First-principles data

When an O atom (bonded to 1 In and 2 Ga; 2.93 Å from the defect) at an O vacancy holding two H (charge 0; as two H on metals; the missing O was bonded to 3 Zn; nearest metals Zn at 1.6 Å, Zn at 2.1 Å, Zn at 2.3 Å, Zn at 3.1 Å and In at 3.7 Å) in a-InGaZnO4 (cooling rate 270 K/ps) is calculated with r²SCAN (remark: such values missed their lab check; a learned potential made the glass), the C_Q (e²qQ/h) of ¹⁷O is 4.67 MHz and the electric-field-gradient (EFG) asymmetry η is 0.52.